Task: estimate the r2SCAN+U result for GaV2O4F (C2/m).
Answer: K0 104 GPa

Q: What does r2SCAN meta-GGA give for BaRe2O8 (I-4)?
A: The K0 is 24 GPa.

Task: estimate the r2SCAN+U result for ordered W0.5Mo1.5O3 (R3).
Answer: K0 193 GPa

Q: What does r2SCAN+U give for CaNi2PdO6 (Cmmm)?
A: The K0 is 138 GPa.

Task: estimate the r2SCAN+rVV10 result for BeCdAs4 (Pc).
Answer: K0 61 GPa

Q: What does r2SCAN+rVV10 give for Sn3O4 (P21/c)?
A: The K0 is 42 GPa.

Q: What does r2SCAN meta-GGA give for Zr2MoN2 (P4/nmm)?
A: The K0 is 262 GPa.

Q: What does r2SCAN meta-GGA give for Ti2BN (Cmcm)?
A: The K0 is 241 GPa.